Simulation summary

KEuW<sub>2</sub>O<sub>8</sub> (potassium europium tungsten oxide) in C2/c
functional: r²SCAN
modulus of rigidity (G): 42.4 GPa
Young modulus: 110 GPa
Poisson ratio: 0.30
calculated density: 7.01 g/cm^3
bulk modulus of elasticity: 90.5 GPa
A^U: 0.59

Ag-Zn compound Ag<sub>3</sub>Zn<sub>4</sub> in P6<sub>3</sub>/m
functional: r²SCAN
modulus of rigidity (G): 29.7 GPa
Young modulus: 81.4 GPa
Poisson ratio: 0.37
calculated density: 9.04 g/cm^3
bulk modulus of elasticity: 104 GPa
A^U: 0.20

Ti-Mn-Fe compound Ti<sub>3</sub>Mn<sub>2</sub>Fe in P4/mmm
functional: r²SCAN
modulus of rigidity (G): 67.2 GPa
Young modulus: 151 GPa
Poisson ratio: 0.12
calculated density: 6.31 g/cm^3
bulk modulus of elasticity: 67.2 GPa
A^U: 0.11

Nb-Fe-Cu compound NbFe<sub>4</sub>Cu in F-43m
functional: r²SCAN
modulus of rigidity (G): 84.4 GPa
Young modulus: 205 GPa
Poisson ratio: 0.21
calculated density: 8.29 g/cm^3
bulk modulus of elasticity: 120 GPa
A^U: 0.39